Calculated properties

| formula | symmetry | method | remark | alloy formation enthalpy from the P2/m parent compounds SnGeSe<sub>4</sub> and SnGeS<sub>4</sub> [meV per atom] |
|---|---|---|---|---|
| SnGeSe3S | Pm | r2SCAN+D3(BJ) | doubtful: it includes the strain energy of another functional's geometry | 12.56 |
| ordered Sn<sub>0.5</sub>Ge<sub>0.5</sub>Se<sub>0.5</sub>S<sub>1.5</sub> | Pm, #6 | optB88-vdW | - | 4.064 |